Calculated properties

Within DFT (PBEsol), MgSiN2 (P3m1) (on the lattice of MgGeN2) is found to have a lowest optical-branch frequency at the BZ center (negative for an imaginary mode) of 215.3 cm-1.
NaAgCl2 (P4/mmm) (+2.4% biaxial strain in the (110) plane) was studied in DFT (PBEsol), where its lowest optical-branch frequency at the BZ center (negative for an imaginary mode) equals 45.30 cm-1, its average electronic part of the relative permittivity equals 3.932 and its mean long-wavelength refractive index equals 1.983.
rocksalt PbSe (Fm3̄m, #225) (uniaxial strain ∥ [110]: -1.6%) was studied in DFT-LDA, where its lowest optical-branch frequency at the BZ center (negative for an imaginary mode) equals 39.25 cm-1.
Within DFT (PBEsol), B2NP (P3m1) (-0.5% uniaxial strain along [1-100]) is found to have a lowest optical-branch frequency at the BZ center (negative for an imaginary mode) of 266.1 cm-1.